First-principles data

[r2SCAN meta-GGA] CdGa2 (I4/mmm) (remark: doubtful: the k-mesh, or the interpolation on it, may be too coarse): lattice constant a = 3.083 Å, lattice constant c = 12.21 Å